Calculated properties

Compound  Symmetry  System  Method  Result  experiment
tetragonal NaNbWO6  P-42_1m  under biaxial strain of -0.5% in the (001) plane  r²SCAN  mean atomic volume 12.4 Å³ per atom  -
rhombohedral Pt3Se2  R32  -  rev-vdW-DF2  mean density of states in a window of roughly ±0.2 eV centred on E_F 0.393 states/eV per atom; Hill-averaged shear modulus G_H 20.28 GPa; Young's modulus (Voigt–Reuss–Hill average) 57.76 GPa; c11 187.4 GPa; c12 122.6 GPa; c13 80.40 GPa  -
orthorhombic V2W3O12  Pbcn  -  AM05  magnetic moment per atom 0.24 Bohr magnetons per atom  -
N-Nb2O5  -  +3% (100) biaxial strain, out-of-plane dimension fixed  GGA-PBEsol  conduction-band effective mass 0.68 m_e  unstrained Nb2O5 (phase not stated): electron mass 3 m_e (density-of-states)